Computed values

DFT-r2SCAN run on Hf8MnNi2 [C2/m] finished: magnetic moment = 0.00 Bohr magnetons per atom
r2SCAN+rVV10 run on Li2UBr6 [P-31c] finished: magnetic moment = 0.22 Bohr magnetons per atom
DFT-r2SCAN run on Mo2NiPt [Pmm2] finished: magnetic moment = 0.07 Bohr magnetons per atom
DFT-r2SCAN run on PtMgCa₂O₆ [C2/m] finished: magnetic moment = 0.20 Bohr magnetons per atom
DFT-r2SCAN run on Ga₃MnSc₂ [P6₃/mmc] finished: magnetic moment = 0.35 Bohr magnetons per atom
r2SCAN+rVV10 run on TiMnS₄ [P2/m] finished: magnetic moment = 0.00 Bohr magnetons per atom
DFT-r2SCAN run on ZnRh₂Ba [R3m] finished: magnetic moment = 0.09 Bohr magnetons per atom
DFT-r2SCAN run on Ta(PO4)2 [Pnma] finished: magnetic moment = 0.09 Bohr magnetons per atom
r2SCAN+U run on Mo₈Sr₅Ba₃O₂₄ [P222] finished: magnetic moment = 0.00 Bohr magnetons per atom
DFT-r2SCAN run on Am(CN2)Cl [P21/m] finished: magnetic moment = 1.20 Bohr magnetons per atom
DFT-r2SCAN run on NiCrY₂Si₂C [Cm] finished: magnetic moment = 0.21 Bohr magnetons per atom
DFT-r2SCAN run on RuY₂Si₂ [C2/m] finished: magnetic moment = 0.05 Bohr magnetons per atom